First-principles data

Crystal & Space group & Case & Theory & Result \\
\hline
intermetallic CoAg2Al2 & I4mm & In substituting for Al (12-fold site), 1 in every 10 substituted & PBEsol+DMFT & long-time d-shell moment in the paramagnet (maximum over sites) 0.476 Bohr magnetons; max. d-shell μ_inst 1.422 Bohr magnetons \\
hexagonal MnCoGe & P63/mmc & Zn substituting for Mn, 1 in 12 & PBEsol+DMFT & long-time d-shell moment in the paramagnet (maximum over sites) 3.173 Bohr magnetons; max. d-shell μ_inst 3.402 Bohr magnetons \\
cobalt aluminum silicide (Co3Al2Si) & P4/mmm & (110) slab, film thickness 3.9 Å & PBEsol+DMFT & long-time d-shell moment in the paramagnet (maximum over sites) 0.797 Bohr magnetons; max. d-shell μ_inst 1.487 Bohr magnetons; quasiparticle mass renormalization 2.569 \\
intermetallic NiCu5 & P-3m1 & - & PBEsol+DMFT & long-time d-shell moment in the paramagnet (maximum over sites) 0.185 Bohr magnetons; max. d-shell μ_inst 0.996 Bohr magnetons; quasiparticle mass renormalization 1.466 \\
nickel vanadium oxide (NiVO4) & Imma & Ti substituting for vanadium, 1 in every 6 substituted & PBEsol+DMFT & long-time d-shell moment in the paramagnet (maximum over sites) 0.800 Bohr magnetons; max. d-shell μ_inst 1.429 Bohr magnetons \\
Ba2VS4 & I4/mmm & In substituting for V, 1 in 5 & PBEsol+DMFT & long-time d-shell moment in the paramagnet (maximum over sites) 0.729 Bohr magnetons; max. d-shell μ_inst 1.843 Bohr magnetons \\
Pt8Cu & I4/mmm & Ni substituting for Pt (next to 2 Cu and 10 Pt), 6.25% Ni & PBEsol+DMFT & long-time d-shell moment in the paramagnet (maximum over sites) 0.519 Bohr magnetons; max. d-shell μ_inst 1.074 Bohr magnetons \\
intermetallic MnCo2Ga4 & P4/mmm & neutral vacancy on the Co sublattice (12-fold site), 28-atom supercell & PBEsol+DMFT & long-time d-shell moment in the paramagnet (maximum over sites) 1.831 Bohr magnetons; max. d-shell μ_inst 2.545 Bohr magnetons \\